Simulation summary

hybrid DFT (HSE06) run on diamond cubic silicon [Fd-3m], Pt–S complex (Pt_Si–S_Si), N↑ − N↓ equivalent to 1 μB at q = -1 and 0 μB at q = -2, higher-lying local minimum at q = -1 (remark: it has rearranged away from the named sites; one charge is never the lowest (negative U)) finished: mass-weighted displacement ΔQ between the charge states (-1/-2) = 2.75 amu^½ Å, largest displacement of an atom between the charge states (-1/-2) = 0.15 Å
HISS run on 4H-SiC [P63mc], interstitial H next to interstitial O, net spin 1 μB at charge 0 and 0 μB at charge -1, in a metastable form at charge -1 (remark: one charge is never the lowest (negative U)) finished: mass-weighted displacement ΔQ between the charge states (0/-1) = 2.09 amu^½ Å, largest displacement of an atom between the charge states (0/-1) = 0.29 Å